First-principles data

Formula & Theory & Interfacial work of separation [J/m²] & Minimum atom–atom distance between film and substrate [angstrom] & Work function of Na minus that of Pt [eV] \\
\hline
Im$\bar{3}$m Na (100)/Fm$\bar{3}$m Pt (100) interface & r²SCAN+rVV10 & 2.33 & 2.77 & -3.17 \\